According to DFT-r2SCAN, a (111)-oriented HfRh3B surface in Pm-3m (B-terminated, with HfRh3 beneath) has a work function Φ of 4.81 eV.
According to DFT-r2SCAN, a (010)-oriented Mn2FeGe3 surface in Cmmm (Ge-terminated, with 2 Mn beneath) has a work function Φ of 4.46 eV.
At the DFT-r2SCAN level, the (010) surface of Sr3Zn3In in Cmcm (ending in 2 Sr over Zn) shows a work function Φ of 2.16 eV.
According to DFT-r2SCAN, a (111)-oriented TaRuSb surface in F-43m (Ta-terminated, with Ru beneath) has a work function Φ of 3.81 eV.
According to DFT-r2SCAN, the (001) surface of Rh2Sn in Pnma (ending in Rh over Sn) has a work function Φ of 4.58 eV.
At the DFT-r2SCAN level, a (10-10)-oriented NdPt2B surface in P6_222 (terminated by half a plane of Pt, with Pt beneath) shows a work function Φ of 4.04 eV.
At the DFT-r2SCAN level, a (100)-oriented C15 CaAl2 surface (Ca-terminated, with 2 Al beneath) shows a work function Φ of 2.56 eV.
At the DFT-r2SCAN level, a (101)-oriented Mn13Si3 surface in P4mm (Mn6Si2-terminated, with Mn7Si beneath) shows a work function Φ of 4.49 eV.
According to DFT-r2SCAN, a (10-10)-oriented TiBi surface in P6_3/mmc (Bi-terminated, with 2 Ti beneath) has a work function Φ of 4.38 eV.
At the DFT-r2SCAN level, the (110) surface of Ti4NbC4 in I4/m (ending in Nb over TiC) shows a work function Φ of 2.80 eV.
According to r2SCAN+rVV10, the (10-119) surface of Sb16Se3 in R-3m (ending in Sb16Se3 over Sb16Se3) has a work function Φ of 4.32 eV.
At the DFT-r2SCAN level, a (001)-oriented TiCoSi surface in Pnma (Ti-terminated, with Si beneath) shows a work function Φ of 3.57 eV.
At the DFT-r2SCAN level, a (103)-oriented Ni4Ir3 surface in I4/mmm (Ni-terminated, with Ni and Ir beneath) shows a work function Φ of 4.77 eV.
At the DFT-r2SCAN level, the (100) surface of TmNiB4 in Pbam (ending in B (out of TmNiB2) over B, TmNiB (out of TmNiB2) and B) shows a work function Φ of 4.64 eV.
At the DFT-r2SCAN level, a (130)-oriented ScPt2Si surface in Cmcm (Si-terminated, with Sc beneath) shows a work function Φ of 4.38 eV.
At the DFT-r2SCAN level, a (10-1)-oriented LaMg3Rh surface in P2_1/m (La-terminated, with 2 Mg beneath) shows a work function Φ of 3.11 eV.